DFT results

Q: What does r²SCAN give for Sr2RhAu3Ga4 in P-4m2?
A: The reflectivity (450 nm) is 57 %, the reflectivity (550 nm) is 64 %, the reflectivity (633 nm) is 68 % and the reflectivity (650 nm) is 68 %.

Q: What does r²SCAN give for Pd10CaSr in No. 47?
A: The reflectivity (450 nm) is 56 %, the reflectivity (550 nm) is 61 %, the reflectivity (633 nm) is 65 % and the reflectivity (650 nm) is 65 %.

Q: What does r²SCAN give for AuRh6Sc5 in No. 71?
A: The reflectivity (450 nm) is 40 %, the reflectivity (550 nm) is 45 %, the reflectivity (633 nm) is 51 % and the reflectivity (650 nm) is 53 %.

Task: estimate the r²SCAN result for GaNi4Ca2Si3 in No. 115.
Answer: reflectivity (450 nm) 49 %, reflectivity (550 nm) 59 %, reflectivity (633 nm) 57 % and reflectivity (650 nm) 59 %

Q: What does r²SCAN give for Hf2VCr3 in R-3m?
A: The reflectivity (450 nm) is 58 %, the reflectivity (550 nm) is 61 %, the reflectivity (633 nm) is 64 % and the reflectivity (650 nm) is 64 %.

Q: What does r²SCAN give for Ru4CrTi5 in No. 123?
A: The reflectivity (450 nm) is 60 %, the reflectivity (550 nm) is 59 %, the reflectivity (633 nm) is 58 % and the reflectivity (650 nm) is 57 %.

Task: estimate the r²SCAN result for ZnPdNiCa2 in No. 44.
Answer: reflectivity (450 nm) 50 %, reflectivity (550 nm) 53 %, reflectivity (633 nm) 56 % and reflectivity (650 nm) 57 %

Q: What does r²SCAN give for Al3Au7Ca2 in No. 10?
A: The reflectivity (450 nm) is 50 %, the reflectivity (550 nm) is 67 %, the reflectivity (633 nm) is 75 % and the reflectivity (650 nm) is 76 %.

Task: estimate the r²SCAN result for MnNiCu2 in I-4m2.
Answer: reflectivity (450 nm) 53 %, reflectivity (550 nm) 57 %, reflectivity (633 nm) 55 % and reflectivity (650 nm) 56 %

Task: estimate the r²SCAN result for Cu4BaAs2 in No. 166.
Answer: reflectivity (450 nm) 43 %, reflectivity (550 nm) 47 %, reflectivity (633 nm) 47 % and reflectivity (650 nm) 46 %

Q: What does r²SCAN give for GaIn2Ba2 in No. 12?
A: The reflectivity (450 nm) is 45 %, the reflectivity (550 nm) is 42 %, the reflectivity (633 nm) is 46 % and the reflectivity (650 nm) is 47 %.

Q: What does r²SCAN give for Sn3AgCa4 in No. 123?
A: The reflectivity (450 nm) is 54 %, the reflectivity (550 nm) is 57 %, the reflectivity (633 nm) is 59 % and the reflectivity (650 nm) is 59 %.

Task: estimate the r²SCAN result for AlAuY in No. 189.
Answer: reflectivity (450 nm) 48 %, reflectivity (550 nm) 53 %, reflectivity (633 nm) 55 % and reflectivity (650 nm) 56 %

Q: What does r²SCAN give for PdPtBi in C2/m?
A: The reflectivity (450 nm) is 54 %, the reflectivity (550 nm) is 62 %, the reflectivity (633 nm) is 65 % and the reflectivity (650 nm) is 65 %.

Task: estimate the r²SCAN result for LaCa2S3 in No. 71.
Answer: reflectivity (450 nm) 9 %, reflectivity (550 nm) 7 %, reflectivity (633 nm) 11 % and reflectivity (650 nm) 11 %

Task: estimate the r²SCAN result for Sc4SbPTe2 in No. 10.
Answer: reflectivity (450 nm) 33 %, reflectivity (550 nm) 33 %, reflectivity (633 nm) 36 % and reflectivity (650 nm) 36 %

Task: estimate the r²SCAN result for tantalum metal in No. 223.
Answer: reflectivity (450 nm) 51 %, reflectivity (550 nm) 58 %, reflectivity (633 nm) 60 % and reflectivity (650 nm) 62 %

Q: What does r²SCAN give for AuNiSe2 in No. 166?
A: The reflectivity (450 nm) is 31 %, the reflectivity (550 nm) is 40 %, the reflectivity (633 nm) is 35 % and the reflectivity (650 nm) is 33 %.

Task: estimate the r²SCAN result for Al2Co9Nb in No. 123.
Answer: reflectivity (450 nm) 56 %, reflectivity (550 nm) 55 %, reflectivity (633 nm) 58 % and reflectivity (650 nm) 58 %

Task: estimate the r²SCAN result for Sc4S3 in No. 65.
Answer: reflectivity (450 nm) 47 %, reflectivity (550 nm) 58 %, reflectivity (633 nm) 60 % and reflectivity (650 nm) 60 %

Task: estimate the r²SCAN result for Zn6RhMg in No. 191.
Answer: reflectivity (450 nm) 65 %, reflectivity (550 nm) 64 %, reflectivity (633 nm) 64 % and reflectivity (650 nm) 64 %

Task: estimate the r²SCAN result for ZnPt3Zr2 in No. 99.
Answer: reflectivity (450 nm) 46 %, reflectivity (550 nm) 48 %, reflectivity (633 nm) 44 % and reflectivity (650 nm) 44 %

Q: What does r²SCAN give for PdMnSc2 in No. 123?
A: The reflectivity (450 nm) is 34 %, the reflectivity (550 nm) is 42 %, the reflectivity (633 nm) is 58 % and the reflectivity (650 nm) is 59 %.

Task: estimate the r²SCAN result for Y4COS2 in No. 10.
Answer: reflectivity (450 nm) 22 %, reflectivity (550 nm) 17 %, reflectivity (633 nm) 26 % and reflectivity (650 nm) 32 %

Task: estimate the r²SCAN result for GaSc2Si in No. 38.
Answer: reflectivity (450 nm) 43 %, reflectivity (550 nm) 47 %, reflectivity (633 nm) 42 % and reflectivity (650 nm) 42 %

Task: estimate the r²SCAN result for Ag4Sr3Ba3 in No. 38.
Answer: reflectivity (450 nm) 50 %, reflectivity (550 nm) 55 %, reflectivity (633 nm) 63 % and reflectivity (650 nm) 64 %

Task: estimate the r²SCAN result for GaNi2As in No. 14.
Answer: reflectivity (450 nm) 48 %, reflectivity (550 nm) 53 %, reflectivity (633 nm) 56 % and reflectivity (650 nm) 56 %

Q: What does r²SCAN give for CoPa2C2 in No. 139?
A: The reflectivity (450 nm) is 48 %, the reflectivity (550 nm) is 50 %, the reflectivity (633 nm) is 48 % and the reflectivity (650 nm) is 48 %.

Q: What does r²SCAN give for ZnCo2Zr in No. 225?
A: The reflectivity (450 nm) is 55 %, the reflectivity (550 nm) is 50 %, the reflectivity (633 nm) is 53 % and the reflectivity (650 nm) is 54 %.

Q: What does r²SCAN+rVV10 give for La4SiPTe2 in No. 10?
A: The reflectivity (450 nm) is 33 %, the reflectivity (550 nm) is 29 %, the reflectivity (633 nm) is 26 % and the reflectivity (650 nm) is 26 %.

Task: estimate the r²SCAN result for CaRh6Zn5 in Immm.
Answer: reflectivity (450 nm) 49 %, reflectivity (550 nm) 51 %, reflectivity (633 nm) 51 % and reflectivity (650 nm) 52 %

Task: estimate the r²SCAN result for ScPd4In in C2/m.
Answer: reflectivity (450 nm) 47 %, reflectivity (550 nm) 55 %, reflectivity (633 nm) 58 % and reflectivity (650 nm) 59 %